Task: estimate the r2SCAN result for an O atom (bonded to 1 In and 3 Zn; 2.46 Å from the defect) at an O vacancy holding one H (charge +1; as H on metal; the missing O was bonded to 2 In and 2 Zn; nearest metals In at 2.0 Å, Zn at 2.2 Å, Zn at 2.2 Å, In at 2.6 Å and Zn at 3.2 Å) in InGaZnO4 in the amorphous phase (remark: such values missed their lab check; a learned potential made the glass).
Answer: ¹⁷O quadrupolar coupling constant C_Q 1.83 MHz and quadrupole asymmetry parameter η 0.53